DFT results

At the r²SCAN+rVV10 level, a C atom (bonded to 3 H and C) of intact adsorbed EtI on O(2×1)/Mo(110) with threefold-hollow adsorption at θ_O = 0.5 (adsorbed at an areal density of 0.89/nm²) shows a d(C–H) of 1.09 Å, a C-C bond distance of 1.50 Å and a height along the surface normal, measured from the adsorbate-free slab's topmost heavy atom of 2.6 Å.

At the r²SCAN+rVV10 level, a C atom (in C5H7O2; bonded to H and 2 C) of reacted acetylacetone (enol) (split into C5H7O2 (on Hf) and H (on N)) on aminated monoclinic HfO2(001), with 3.8 bridging NH2 and 3.8 bridging OH per nm² (coverage 0.95 per nm²) (remark: the surface is metastable, as it has a lower form; other products may be lower) shows a d(C–H) of 1.08 Å, a lower end of the C–C bond-length range of 1.38 Å, a longest C–C bond length of 1.43 Å and a height along the surface normal, measured from the adsorbate-free slab's topmost heavy atom of 2.1 Å.

According to r²SCAN+rVV10, a C atom (bonded to 3 H and C; C-C 1.53 Å; one of 3 alike) of gaseous (tert-butylimido)tris(diethylamido)tantalum (Ta(NtBu)(NEt2)3) (gas phase, single molecule) has a d(C–H) of 1.09 Å.

According to r²SCAN+rVV10, a C atom (bonded to H, 2 C and Ru; one of 4 alike) of intact adsorbed RuCp2 on bare C54-TiSi2(001) (coverage 0.64 per nm²) (remark: the thin slab distorts; the surface is metastable, as it has a lower form; partly dissociated, with a bond stretched by over 18%) has a d(C–H) of 1.08 Å, a lower end of the C–C bond-length range of 1.40 Å, a longest C–C bond length of 1.44 Å, a d(C–Ru) of 2.31 Å and a height along the surface normal, measured from the adsorbate-free slab's topmost heavy atom of 4.0 Å.

According to r²SCAN+rVV10, a C atom (in CH3O2S; bonded to 3 H and S) of reacted MeSO3H (split into CH3O2S (on W) and OH (on W)) on adsorbate-free W (110) facet (adsorbed at an areal density of 0.88/nm²) (remark: other products may be lower) has a d(C–H) of 1.09 Å, a d(C–S) of 1.78 Å and a height along the surface normal, measured from the adsorbate-free slab's topmost heavy atom of 3.7 Å.

According to r²SCAN+rVV10, a C atom (bonded to H and 2 C, and to 2 Ru of the surface; one of 2 alike) of intact adsorbed (2,4-dimethylpentadienyl)(ethylcyclopentadienyl)ruthenium on adsorbate-free Ru (0001) facet (adsorbed at an areal density of 0.99/nm²) (remark: partly dissociated, with a bond stretched by over 18%) has a d(C–H) of 1.17 Å, a lower end of the C–C bond-length range of 1.46 Å, a longest C–C bond length of 1.49 Å, a smallest r(C–Ru) to a substrate atom of 2.17 Å, a d_max(C–Ru_surf) of 2.25 Å and a height along the surface normal, measured from the adsorbate-free slab's topmost heavy atom of 1.8 Å.

At the r²SCAN+rVV10 level, a C atom (bonded to 3 H and C) of intact adsorbed EtOH on bare InP(110) (coverage 0.68 per nm²) shows a d(C–H) of 1.09 Å, a C-C bond distance of 1.50 Å and a height along the surface normal, measured from the adsorbate-free slab's topmost heavy atom of 3.1 Å.

At the r²SCAN+rVV10 level, a C atom (bonded to H, 2 C and La; one of 12 alike) of intact adsorbed La(iPrCp)3 on α-cristobalite SiO₂(101) slab with single (Q3) silanols at a coverage of 4.9 nm⁻² (adsorbed at an areal density of 0.61/nm²) shows a d(C–H) of 1.08 Å, a lower end of the C–C bond-length range of 1.41 Å, a longest C–C bond length of 1.42 Å, a d(C–La) of 2.87 Å and a height along the surface normal, measured from the adsorbate-free slab's topmost heavy atom of 2.5 Å.